[MACE-MPA-0 (machine-learned potential)] (11-20) UPt surface (space group R-3m, No. 166), 5.7 Å thick: γ_surf = 1.49 J/m^2
[DFT (LDA)] Ca2MgO3 (space group Immm, No. 71), P_{O} center (site 2 of 2), substitution level 1/15 (remark: doubtful: it includes the strain energy of another functional's geometry): substitution energy E_sub = 7.85 eV
[DFT (r2SCAN)] Y5ScNi2Zn4 (space group C2/m, No. 12): V/N = 20.7 Å³/atom
[DFT-PBEsol] (010) MnFeGe surface (space group Pmmn, No. 59), 3.8 Å thick: γ_surf = 2.06 J/m^2
[hybrid DFT (HSE06)] SrMg2PtGa (space group I4mm, No. 107): calculated electronic band gap = 0.00 eV
[hybrid DFT (HSE06)] Nb5V (space group C2/m, No. 12): calculated electronic band gap = 0.00 eV
[DFT (r2SCAN)] Zr3C2 (space group Immm): V/N = 15.7 Å³/atom
[vdW-DF3-opt1] Hf2Ge (space group I4/mcm, No. 140): electronic density of states near the Fermi level (within about 0.4 eV) = 0.455 states/eV per atom
[PBEsol+DMFT] Fe2B (space group I4/mcm), Ir substituting for Fe, 1 in 16: largest local d moment surviving at long times in the paramagnet = 1.013 μB, largest instantaneous d-shell magnetic moment = 1.991 μB
[DFT (r2SCAN)] BaOsFeO6 (space group P312, No. 149), Ar_{i}⁰ center, 27-atom simulation cell: largest displacement of a host atom = 0.447 angstrom
[optB88-vdW] CaPt2ZnSi (space group P4/nmm, No. 129), V_{Zn}⁰ center, 30-atom simulation cell: electronic density of states near the Fermi level (within about 0.4 eV) = 0.451 states/eV per atom
[PET-MAD-S 1.6 (machine-learned potential)] Sr2Pd4As3 (space group C2, No. 5), B_{i}⁰ center, 36-atom supercell, referenced to the pure elements: defect formation energy = 0.58 eV